First-principles data

- Ir–acac bond cleavage on Ir(211) (Ir(acac)(CO)* → Ir(CO)* + acac*), acac: acetylacetonate: rev-vdW-DF2 (remark: this method missed its lab check; the barrier may be too low, as DFT didn't follow the whole path) activation energy from the adsorbed reactant 0.40 eV
- pair of neutral Ba and Tl atoms in vacuum, lowest-lying state found, measured from the free-atom dissociation limit: scalar-relativistic ωB97M-V (remark: not checked against measurements) interatomic potential at 0.4 Å 9419.9 eV, interatomic potential at 0.45 Å 6622.0 eV, interatomic potential at 0.5 Å 4813.8 eV, interatomic potential at 0.6 Å 2679.8 eV, interatomic potential at 0.7 Å 1558.4 eV, interatomic potential at 0.8 Å 954.8 eV
- α-quartz SiO2 in P3221, Zr on Si's site next to a vacancy of O, charge 0: r2SCAN (remark: the vacancy's electrons may be shared out unevenly) O Bader charge (one atom, 3.4 Å from the defect center) -1.62 e, Si Bader charge (one atom, 3.4 Å from the defect center) 3.22 e, O Bader charge (one atom, 3.5 Å from the defect center) -1.62 e, O Bader charge (one atom, 3.6 Å from the defect center) -1.62 e, Si Bader charge (mean of 2 atoms, 3.8 Å from defect centre) 3.22 e, O Bader charge (one atom, 3.9 Å from the defect center) -1.62 e
- InGaZnO4 quenched into the amorphous state at 270 K ps⁻¹, O atom (bonded to 3 Ga and 1 Zn; to 3 Ga without the defect; 2.63 Å from the defect) at interstitial H (charge -1; as H on metal; nearest metals Ga at 1.7 Å, In at 2.3 Å, Ga at 2.5 Å, Ga at 2.6 Å and Zn at 3.1 Å): r2SCAN (remark: not checked against measurements; a learned potential made the glass; usually not the lowest form at this charge; without the cell's charged background, about 0.2 eV higher per unit of positive charge; with the core hole its sign may differ) O 1s binding energy shift in the initial-state approximation, relative to the O mean in the pristine film -0.55 eV, initial-state contribution to the O 1s binding energy shift, referenced to the same atom with no defect present -0.27 eV
- second intermediate in the aqueous cleavage of the Si-O bond of SiF3-OGe(OH)3 (a cluster model of SiGe's oxide) by HF2⁻, 3 further explicit waters, etchant at 1 mol/L, associative path; at this point: adduct: ωB97M-V/SMD//B3LYP-D4 Wiberg index of the scissile Si–O bond to the leaving group 0.40, IAO net charge q(Si) of the central atom 2.01 e, leaving-oxygen IAO charge -0.80 e
- oxygen vacancy (V_O) in amorphous gallium zinc oxide with Ga:Zn = 1:1, simulation cell of 162 atoms, sample ID 6: HSE06 (relaxed in HSE06) + transition-state theory with r2SCAN prefactors (remark: a learned potential made the glass; not checked against measurements) common logarithm of the defect's effective diffusion coefficient in cm² s⁻¹, 100 °C, EF = EC, trapping at charge 0 included -32.8, common logarithm of the defect's effective diffusion coefficient in cm² s⁻¹, 200 °C, EF = EC, trapping at charge 0 included -26.1, common logarithm of the defect's effective diffusion coefficient in cm² s⁻¹, 300 °C, EF = EC, trapping at charge 0 included -21.8, common logarithm of the defect's effective diffusion coefficient in cm² s⁻¹, 400 °C, EF = EC, trapping at charge 0 included -18.7
- [010]-axis (401) symmetric tilt GB in rutile-structured SnO2: r2SCAN (remark: a lower structure may exist) distance from the center of the largest interstitial hole to the nearest nucleus 2.28 Å
- amorphous SiOCN with 11% H (modelled as Si40O40N18C10H14), one CH4 molecule, at one cell's bottleneck, in a ring of 7 Si, 2 N and 5 O atoms, centred 1.83 Å from the nearest atom of the undisturbed glass, closest contact H to O 1.96 Å: transition-state theory on r2SCAN+rVV10 (remark: not checked against measurements; the glass is a bond-switching model; may hold only below about 10^5 Pa; uncertain by an order of magnitude or more; a real film may be far more permeable) log₁₀[P/(mol m⁻¹ s⁻¹ Pa⁻¹)] (that cell, dilute gas, 25 °C) -68.7
- a-Si3N4 surface at coverages of 4.3 nm⁻² for NH2 and 4.3 nm⁻² for NH, O atom (bonded to C and Hf; accepting an H bond from N; one of 3 alike) of intact adsorbed Hf(OMe)4, at a coverage of 0.86/nm²: PBEsol ΔSCF on r2SCAN+rVV10 geometries (remark: its lab check passed, but had no case like this; one small patch, and a learned potential made the glass; the surface is metastable, as it has a lower form) O 1s XPS peak position on a binding-energy scale zeroed at the adsorbate-free surface's vacuum level and calibrated with one measured line 535.59 eV
- RuCpEt(CO)2 adsorbed on bare RuO2(110), associative (non-dissociative) adsorption at 0.85 nm⁻²: r2SCAN+rVV10 (remark: this method missed its lab check; the slab's magnetism is unchecked; the slab's magnetism is probably much exaggerated) Ead (negative values indicate attraction to the surface) -1.95 eV
- an isolated pair of neutral Ne and Mg atoms, lowest electronic state found, the interaction energy over the bare nuclei's repulsion: scalar-relativistic r2SCAN (remark: not checked against measurements) φ(r = 0.8 Å) 0.0418, φ(r = 0.9 Å) 0.0284, φ(r = 1 Å) 0.0190, φ(r = 1.1 Å) 0.0126, φ(r = 1.2 Å) 0.00847, φ(r = 1.3 Å) 0.00575
- gaseous CuF2, name: copper difluoride: B2GP-PLYP-D3(BJ)//ωB97X-D3(BJ) (remark: not checked against measurements; a ground state's spin is unsure) ionization energy (adiabatic) 13.60 eV